Simulation summary

Q: What does r²SCAN+rVV10//rev-vdW-DF2 give for the reaction MoO2(acac)2* → MoO2(acac)* + acac* on Mo(321) precovered with 9.0 NH per nm² (1.67 nm² cell, acac: acetylacetonate) (remark: the same calculation in rev-vdW-DF2 missed its lab check on clean surfaces' barriers; the barrier may be far too high, as the path may not begin at the reactant's lowest pose; the surface itself rearranges; the layer rearranges into a higher form than its reference, and a lower one may exist; the search may have missed a lower arrangement of the layer; any barrier to entering the layer is left out; only an estimate, as no saddle converged)?
A: The transition-state energy referenced to the vapor-phase reactant is -3.00 eV.

Task: estimate the rev-vdW-DF2//r²SCAN+rVV10 result for the etch step (*Si)(*SiH)SiBr2 + Br(g) → Si-Br-Si, with the radical bridging the two atoms whose bond has parted (Br• breaking the Si-Si chain bond; once the site has reacted with 1 HBr) on Si(110) with one H bonded to every outermost Si atom (1.25 nm² surface cell) (remark: not checked against measurements; other bonds change too; without the halogen atom's spin-orbit coupling).
Answer: ΔE from the separated reactants to the product -1.55 eV